{"compound": "Al2CdMgZr6", "space_group": "Cmmm, #65", "method": "DFT (r2SCAN)", "atomic volume [Å³/atom]": 21.1}
{"compound": "Cu2LiNaO4", "space_group": "P-1, #2", "method": "DFT (PBEsol)", "atomic volume [Å³/atom]": 10.5}
{"compound": "Ge2LaRe4", "space_group": "P42/mnm, #136", "method": "DFT (r2SCAN)", "atomic volume [Å³/atom]": 17.2}
{"compound": "N4Si2W", "space_group": "R3m, #160", "method": "DFT (r2SCAN)", "atomic volume [Å³/atom]": 10.6}
{"compound": "Mo4P5Re", "space_group": "P-6m2, #187", "method": "DFT (r2SCAN)", "atomic volume [Å³/atom]": 14.3}
{"compound": "Cl6I2NaNb", "space_group": "P-1, #2", "method": "optB86b-vdW", "atomic volume [Å³/atom]": 29.6}
{"compound": "Br6LiRb2Y", "space_group": "I4/m, #87", "method": "DFT (r2SCAN)", "atomic volume [Å³/atom]": 32.7}
{"compound": "F12Hg5Sn2", "space_group": "P-1, #2", "method": "r2SCAN+rVV10", "atomic volume [Å³/atom]": 17.3}